Q: What does PET-OMat-S (machine-learned potential) give for monoclinic WSnO₅ [No. 6] (+3.6% strain along [001], no Poisson relaxation)?
A: The strain energy is 9.230 meV per atom and the stress along the uniaxial loading direction (positive for tension) is 5.562 GPa.

Q: What does DFT-PBEsol give for tetragonal Ga₂CaSrH₂F₈ [No. 139] (+2% (100) biaxial strain, out-of-plane dimension fixed) (remark: doubtful)?
A: The strain energy is 4.747 meV per atom.

Task: estimate the PET-OMat-S (machine-learned potential) result for monoclinic InScY₂N₄ [No. 10] (-1.6% isotropic strain within the (001) plane).
Answer: strain energy 8.169 meV per atom and direction-averaged in-plane stress σip (positive for tension) -6.155 GPa

Task: estimate the DFT-PBE result for Cd5Hg2SeTe6 [Imm2] (+3% biaxial strain in the (001) plane, other dimensions held).
Answer: strain energy 14.07 meV per atom and direction-averaged in-plane stress σip (positive for tension) 1.993 GPa

Task: estimate the MACE-MPA-0+D3(BJ) (machine-learned potential) result for tetragonal NbAlMg₄O₈ [No. 82] (shear strain of +1.12% between the [001] and [100] directions).
Answer: strain energy 0.233 meV per atom and stress in shear 0.520 GPa

Task: estimate the GFN1-xTB (tight binding) result for a sheet of WS2 (+1.5% uniaxial strain in its plane, at right angles to a shortest lattice vector).
Answer: strain energy 3.013 meV per atom and in-plane uniaxial stress (+ tensile, − compressive) 2.005 N/m

Task: estimate the PET-OMat-S (machine-learned potential) result for orthorhombic AuAgS [No. 70] (-1.2% isotropic strain within the (001) plane).
Answer: strain energy 0.659 meV per atom and direction-averaged in-plane stress σip (positive for tension) -0.407 GPa

Q: What does DFT (LDA) give for hexagonal GaIn₃N₄ [No. 186] (+2% (101̄0) biaxial strain, out-of-plane dimension fixed) (remark: doubtful)?
A: The strain energy is 11.66 meV per atom.

Q: What does MACE-MPA-0 (machine-learned potential) give for a 2D sheet of AlGaTe₂ (under an in-plane biaxial strain of -0.8%)?
A: The strain energy is 1.038 meV per atom and the mean in-plane 2D stress (positive = tensile) is -0.570 N/m.

Task: estimate the MACE-MPA-0 (machine-learned potential) result for hexagonal CuAuCs₆O₂ [No. 187] (+1% (0001) biaxial strain, out-of-plane dimension fixed).
Answer: strain energy 0.657 meV per atom and direction-averaged in-plane stress σip (positive for tension) 0.254 GPa

Task: estimate the DFT-PBE result for Mg4SnSiO8 [F-43m] (-1.5% biaxial strain in the (001) plane).
Answer: strain energy 3.836 meV per atom and direction-averaged in-plane stress σip (positive for tension) -3.719 GPa

Task: estimate the vdW-DF2 result for zinc-blende AlP (+3% (111) biaxial strain, out-of-plane dimension fixed).
Answer: strain energy 21.48 meV per atom and direction-averaged in-plane stress σip (positive for tension) 4.886 GPa

Task: estimate the DFT (r2SCAN) result for a sheet of SnSe (-1% biaxial strain in its plane) (remark: doubtful: it relaxed to a cell whose proportions differ from the given one's by over 8%).
Answer: strain energy 1.395 meV per atom and mean in-plane 2D stress (positive = tensile) -0.468 N/m

Task: estimate the PET-OMat-S (machine-learned potential) result for CaCdZnS3 [P3m1] (-1% biaxial strain in the (0001) plane).
Answer: strain energy 1.331 meV per atom and direction-averaged in-plane stress σip (positive for tension) -0.842 GPa

Q: What does DFT-PBE give for monoclinic AlNbO4 [C2/m] (+1% uniaxial strain along [100], other dimensions held)?
A: The strain energy is 0.924 meV per atom and the stress along the uniaxial loading direction (positive for tension) is 2.692 GPa.

Q: What does PET-OMat-S (machine-learned potential) give for orthorhombic InTlAsBr [No. 69] (-2% isotropic strain within the (100) plane)?
A: The strain energy is 2.784 meV per atom and the direction-averaged in-plane stress σip (positive for tension) is -0.753 GPa.

Task: estimate the MEAM (force field) result for L10 PtFe (+0.8% isotropic strain within the (001) plane).
Answer: strain energy 1.018 meV per atom and direction-averaged in-plane stress σip (positive for tension) 1.481 GPa

Task: estimate the PBE+D3(BJ) result for trigonal MoNbS₄ [No. 164] (+1.6% (0001) biaxial strain, out-of-plane dimension fixed).
Answer: strain energy 6.865 meV per atom and direction-averaged in-plane stress σip (positive for tension) 3.969 GPa

Task: estimate the PET-OMat-S (machine-learned potential) result for orthorhombic SrSi₆N₈ [No. 44] (shear strain of +3% between the [001] and [100] directions).
Answer: strain energy 4.192 meV per atom and stress in shear 3.571 GPa

Task: estimate the Vashishta (force field) result for α-quartz SiO₂ (+2.4% (0001) biaxial strain, out-of-plane dimension fixed).
Answer: strain energy 3.820 meV per atom and direction-averaged in-plane stress σip (positive for tension) 1.932 GPa

Task: estimate the MACE-MPA-0 (machine-learned potential) result for monoclinic AlGaNP [No. 8] (+1.6% (001) biaxial strain, out-of-plane dimension fixed).
Answer: strain energy 5.499 meV per atom and direction-averaged in-plane stress σip (positive for tension) 3.470 GPa

Q: What does SevenNet-0 (machine-learned potential) give for orthorhombic FeNi [No. 69] (uniaxially strained by +1% along [100])?
A: The strain energy is 0.444 meV per atom and the stress along the uniaxial loading direction (positive for tension) is 1.214 GPa.

Q: What does PBE+D3 give for PbGeCS [P3m1] (-1% biaxial strain in the (0001) plane)?
A: The strain energy is 3.039 meV per atom and the direction-averaged in-plane stress σip (positive for tension) is -2.388 GPa.

Task: estimate the MEAM (force field) result for trigonal PdNi [No. 164] (-2.25% strain along [11̄00], no Poisson relaxation).
Answer: strain energy 6.683 meV per atom and stress along the uniaxial loading direction (positive for tension) -7.524 GPa

Task: estimate the DFT (LDA) result for CdI2-type MgI₂ (shear strain of +3.38% between the [11̄00] and [112̄0] directions).
Answer: strain energy 2.085 meV per atom and stress in shear 0.617 GPa

Task: estimate the DFT-PBEsol result for α-Si₃N₄ [No. 159] (-1.5% strain along [112̄0], no Poisson relaxation) (remark: doubtful).
Answer: strain energy 3.146 meV per atom

Q: What does SevenNet-l3i5 (machine-learned potential) give for Nb5MoC3N3 [P3m1] (-0.75% biaxial strain in the (0001) plane)?
A: The strain energy is 1.655 meV per atom and the direction-averaged in-plane stress σip (positive for tension) is -3.258 GPa.

Task: estimate the PET-OMat-S+D3(BJ) (machine-learned potential) result for monoclinic Hg₂SO₄ [No. 13] (-2% isotropic strain within the (001) plane).
Answer: strain energy 2.100 meV per atom and direction-averaged in-plane stress σip (positive for tension) -0.913 GPa

Q: What does rigid-ion Morse (force field) give for wadsleyite (Mg2SiO4) [Imma] (-0.5% uniaxial strain along [001])?
A: The strain energy is 0.136 meV per atom and the stress along the uniaxial loading direction (positive for tension) is -0.891 GPa.

Q: What does PBE+D3(BJ) give for a 2D sheet of MgSn₃O₄ (under an in-plane biaxial strain of -0.75%)?
A: The strain energy is 1.277 meV per atom and the mean in-plane 2D stress (positive = tensile) is -0.638 N/m.

Q: What does Stillinger-Weber (force field) give for trigonal Zn₃CdS₄ [No. 156] (-1.5% isotropic strain within the (0001) plane)?
A: The strain energy is 3.664 meV per atom and the direction-averaged in-plane stress σip (positive for tension) is -1.796 GPa.

Task: estimate the PET-OMat-S (machine-learned potential) result for La2ScAlO6 [R-3] (-0.5% uniaxial strain along [1-100]).
Answer: strain energy -1.259 meV per atom and stress along the uniaxial loading direction (positive for tension) 0.361 GPa